DFT results

HSE06@PBE run on Mg2ZnCl6, substitutional bromine on the chlorine site (Br_Cl) (next to 1 Mg and 2 Zn) in a sheet, 1/18 substitution finished: conduction band minimum below the vacuum level = 2.80 eV
r2SCAN+D4 run on ZnGa2S4 (zinc gallium sulfide), substitutional indium on the zinc site (In_Zn) in a sheet, 1/4 substitution finished: E_vac − E_F = 3.50 eV
r2SCAN+rVV10 run on WSeTe, neutral W-on-Te antisite in a sheet, under +1.2% of biaxial strain in its plane, 36-atom cell finished: total magnetization of the cell = 2 μ_B, largest on-site spin moment = 1.171 μ_B
GGA-PBEsol run on CoAgAl2(110) surface (P4mm), film thickness 4.5 Å (remark: doubtful) finished: DOS spin polarization near E_F = -2.54 %